crystal & space group & case & method & remark & result \\
\hline
Ba3CaGe2O8 & P-3m1 & substitutional Se impurity at the O site (2-fold site), 1 in 16 & r²SCAN+rVV10 & - & calculated largest energy gap near the Fermi level 4.129 eV; calculated energy gap between occupied and unoccupied states 4.129 eV \\
Ga3AlB3N7 & R3m & O substituting for N (site 7 of 7), 14.3% O & HSE06 & doubtful & calculated largest energy gap near the Fermi level 0.655 eV \\